DFT results

otherwise bare Ge(001)-(2×1), reaction F* + H* → HF(g) (recombinative desorption) at neighbouring atoms of two dimers in one row (Ge-F and Sn-H), 2.56 nm² surface cell
functional: r2SCAN+rVV10
remark: not checked against measurements
reaction energy to the separated products: 1.06 eV
reaction energy, final state = products on the surface before desorption: 0.77 eV
ΔE_des of the gaseous product: 0.29 eV

B- and P-doped silica glass with B:P:Si = 3:2:14 (simulated as Si₂₈B₆P₄O₇₅), reaction B-O + HBr → B-Br + H-O of one molecule with one B-O bond, at one 1.38 Å bond between the attacked B (bonded to 3 O) and the leaving O (bonded to 1 B and 1 Si, bond angle 127°), selected for its low transition state
functional: r2SCAN+rVV10
remark: this method missed its lab check on reaction energies; the glass is a bond-switching model
product-state energy with the free molecule plus empty glass as the zero of energy (negative = more stable): 0.05 eV

decomposition of MoBr₃* into MoBr₂* and Br* over the Mo/Si-terminated (110) facet of MoSi₂ in its tetragonal phase
functional: rev-vdW-DF2
remark: this method puts whole depositions too far uphill
reaction energy with each species adsorbed separately: 0.10 eV

the reaction Si2H6* → SiH3SiH2* + H* on Si-terminated CoSi2(111) precovered with 1.3 iPr-amd per nm², 1.49 nm² cell, iPr-amd: N,N'-diisopropylacetamidinate
functional: rev-vdW-DF2
remark: not checked against measurements
reaction energy with each species adsorbed separately: -0.92 eV